The (0001) surface of hexagonal diamond Si (P63/mmc) (9.5 Å film, hydrogen-capped) was studied in PBEsol, where its valence band maximum below the vacuum level equals 4.58 eV.
rocksalt HfN (Fm-3m) was studied in PBE+rVV10L, where its electronic density of states near the Fermi level (within about 0.2 eV) equals 0.313 states/eV per atom and its average Fermi velocity equals 10.62 10⁵ m/s.